DFT results

PBE+D3(BJ) run on γ-InSe (R3m, no. 160), V_{Se}⁰ center (site 2 of 2), 28-atom supercell, Se-rich conditions finished: formation energy = 2.2 eV
PBE+D3 run on NaSnP (P63mc), neutral P interstitial, 24-atom cell, from the pure elements (remark: doubtful: it includes the strain energy of another functional's geometry) finished: formation energy = 1.4 eV
MACE-MPA-0 (machine-learned potential) run on 1T'-TaTe2, O_{i}⁰ center, 27-atom supercell, Te-rich conditions (remark: doubtful: it includes the strain energy of another functional's geometry) finished: formation energy = -1.1 eV
PBE run on MgTe (P6_422, no. 181), V_{Mg}⁰ center, 24-atom supercell, Mg-rich conditions (remark: doubtful) finished: formation energy = 3.2 eV